First-principles data

When Li on Al's site in wurtzite AlN in P63mc (charge -1, spin 1/2, about C3v symmetry, nucleus: Al with 4 N at 1.82 to 1.92 Å, 3.77 Å from the atom with the most spin, mean of 6 alike) is calculated with PBEsol on HSE06 geometries, the quadrupole coupling constant C_Q(²⁷Al) is -6.55 MHz and the site spin magnetisation (Voronoi-cell integration) is 0.000 electrons. We ran DD-PBE0 on HSE06 geometries on Al-site Co (CoAl) in sapphire (alumina) (charge -2, spin 1, about C3 symmetry, nucleus: Al with 6 O at 1.77 to 2.02 Å, 3.18 Å from the atom with the most spin, mean of 3 alike) and found that its quadrupole coupling constant C_Q(²⁷Al) is -6.33 MHz and its site spin magnetisation (Voronoi-cell integration) is 0.000 electrons. When Si-site Al (AlSi) in ZrSiO4 (zirconium silicate) in No. 141 (charge 0, spin 1/2, about Cs symmetry, nucleus: Al with 4 O at 1.70 to 1.82 Å, part of the defect, 1.82 Å from the atom with the most spin) is calculated with PBEsol on HSE06 geometries (remark: a lower, rearranged state exists; the sign means little, as η is near 1), the quadrupole coupling constant C_Q(²⁷Al) is 11.0 MHz. We ran r2SCAN on HSE06 geometries on Y-site Al (AlY) in bixbyite yttrium oxide (charge -1, spin 1/2, on the Y site with 6 O at a mean 2.28 Å, about C1 symmetry, nucleus: Al with 4 O at 1.85 to 1.89 Å, part of the defect, 3.64 Å from the atom with the most spin) and found that its quadrupole coupling constant C_Q(²⁷Al) is -4.34 MHz and its site spin magnetisation (Voronoi-cell integration) is 0.004 electrons. We ran HSE06 hybrid DFT on a complex of In-site Al and In-site Mg (AlIn–MgIn) in bixbyite indium oxide (charge 0, spin 1/2, on the In site with 6 O at a mean 2.18 Å and the In site with 6 O at a mean 2.19 Å, about C1 symmetry, nucleus: Al with 6 O at 1.92 to 2.02 Å, part of the defect, 1.97 Å from the atom with the most spin) (remark: a lower, rearranged state exists) and found that its quadrupole coupling constant C_Q(²⁷Al) is 4.53 MHz, its asymmetry parameter of the electric-field-gradient (EFG) tensor is 0.68, its site spin magnetisation (Voronoi-cell integration) is -0.009 electrons, its s-orbital spin population in the atom's PAW sphere is -0.003 electrons, its N_p↑ − N_p↓ in the atom's PAW sphere is -0.004 electrons and its N_d↑ − N_d↓ in the atom's PAW sphere is -0.002 electrons.